Calculated properties

Q: What does ωB97M-V/SMD//B3LYP-D4 with no outer waters give for the aqueous [Mg(C₂H₃O₂)(OH)(H₂O)₄] complex (octahedral, singlet, ligand bound by 1 carboxyl O; ligand, in any protonation state: acetate)?
A: The Wiberg bond index (WBI) for Mg–O(carboxyl) is 0.10, the magnesium–hydroxo Wiberg bond order (WBO) is 0.15 and the Wiberg bond order between Mg and coordinated water is 0.08.